[r²SCAN+SOC] Hf7TiC8 (C2/m), Sc substituting for Hf (site 4 of 4), 14.3% Sc: DOS within ~0.4 eV of E_F = 0.193 states/eV per atom
[LDA] Y6SiS5 (C2/m): DOS within ~0.4 eV of E_F = 0.389 states/eV per atom
[r²SCAN+rVV10] WAl5 (P6_322): DOS within ~0.4 eV of E_F = 0.174 states/eV per atom
[PBEsol] Au6Cu (P4/mmm), neutral Au vacancy (12-fold site), 28-atom cell: DOS within ~0.4 eV of E_F = 0.267 states/eV per atom
[r²SCAN+SOC] Sr2PtZn3Ga4 (P-4m2), neutral Pt-on-Zn antisite (5-fold site), 30-atom cell: DOS within ~0.4 eV of E_F = 0.407 states/eV per atom
[r2SCAN] HfZr6C2N5 (Imm2), substitutional O on the C site (next to 2 Hf and 4 Zr), 1/4 substitution: DOS within ~0.4 eV of E_F = 0.279 states/eV per atom
[r²SCAN+SOC] α-tungsten diphosphide: DOS within ~0.4 eV of E_F = 0.295 states/eV per atom
[LDA] Zr6FeSn2 (P-62m): DOS within ~0.4 eV of E_F = 1.065 states/eV per atom